Calculated properties

orthorhombic BSiGeAs (I2_12_12_1), 1/1 SL | PET-MAD-S 1.6 (machine-learned potential) | transverse speed of sound in a polycrystal 3.883 km/s | elastic Debye temperature 496.9 K
cubic V6PdPt (Pm-3), 1/1 SL | PBEsol | transverse speed of sound in a polycrystal 3.239 km/s | elastic Debye temperature 454.0 K
tetragonal SrCaGe2N2 (P4mm), 1/1 SL | HSE06 | transverse speed of sound in a polycrystal 3.054 km/s | elastic Debye temperature 391.5 K